Calculated properties

When a defect pair of N incorporated on the O sublattice and Y incorporated on the Ti sublattice in anatase O₂Ti (charge +1, spin 1/2, about Cs symmetry, nucleus: O with 3 Ti at 1.91 to 1.99 Å, 2.7 Å from the atom with the most spin, mean of 2 alike) is calculated with r2SCAN on HSE06 geometries, the atomic spin population (Voronoi partitioning) is 0.018 electrons. We ran r2SCAN on r2SCAN+rVV10 geometries on a surface O atom (bonded to H and 3 Zn; donating an H bond to Br; 1.8 Å below the adsorbate-free surface's top heavy atom) beside reacted HBr (split into Br (on Zn) and H (on O)) on fluorinated wurtzite ZnO(10-10), with 11.9 F per nm² (coverage 0.75 per nm²) (remark: the surface is metastable, as it has a lower form; other products may be lower) and found that its ground-state Bader charge of O is -1.31 e and its Bader charge of O with the core hole (hole charge included) is -0.90 e.